{"formula": "Ni14GaSn", "sg": "P4/mmm", "xc": "DFT (r2SCAN)", "resistivity × MFP, worst axis [×10⁻¹⁶ Ω m²]": 11.9, "charge-current spin polarization Pj [%]": 49}
{"formula": "Y3BS2", "sg": "Fddd", "xc": "DFT (r2SCAN)", "resistivity × MFP, worst axis [×10⁻¹⁶ Ω m²]": 151}
{"formula": "TiNb5C4", "sg": "C2/m", "xc": "DFT (r2SCAN)", "resistivity × MFP, worst axis [×10⁻¹⁶ Ω m²]": 32.1}
{"formula": "Nb2CrMn", "sg": "P4/mmm", "xc": "DFT (r2SCAN)", "resistivity × MFP, worst axis [×10⁻¹⁶ Ω m²]": 11.0, "charge-current spin polarization Pj [%]": -32}